Simulation summary

We ran PBEsol on Sc impurity at the Σ5 (310)[001] symmetric tilt grain boundary in face-centered cubic Cu (one solute atom per 0.81 nm²) (remark: the same calculation in r2SCAN missed its lab check) and found that its segregation energy at the most stable site, relative to a substitutional site in bulk Cu (negative = favorable segregation) is -1.42 eV.